{"formula": "c-HfO₂ (111) slab in vacuum (Fm-3m, 5 cation layers)", "case": "at -1.5% biaxial strain, bare, held to its symmetry", "xc": "r²SCAN on r²SCAN+rVV10 geometries", "remark": "not checked against measurements", "energy of the bulk counterpart under the same strain above the strain-free bulk P21/c phase [meV per cation]": 252.9}
{"formula": "Pbcn ZrO₂ (100) slab in vacuum (6 cation layers)", "case": "hkl for a 5.0 × 5.6 × 5.2 Å cell, ε_biax = +3%, bare", "xc": "one-shot HSE06 on r²SCAN+rVV10 orbitals and geometries", "remark": "not checked against measurements", "energy of the bulk counterpart under the same strain above the strain-free bulk P21/c phase [meV per cation]": 109.6}
{"formula": "Pbcn Hf₀.₅Zr₀.₅O₂ (100) slab in vacuum (6 cation layers)", "case": "(hkl) in the 4.9 × 5.7 × 5.2 Å cell setting, Hf/Zr ordered in alternate planes, in-plane εxx = εyy = -1.5%, no adsorbates", "xc": "one-shot HSE06 on r²SCAN+rVV10 orbitals and geometries", "remark": "not checked against measurements", "energy of the bulk counterpart under the same strain above the strain-free bulk P21/c phase [meV per cation]": 97.2}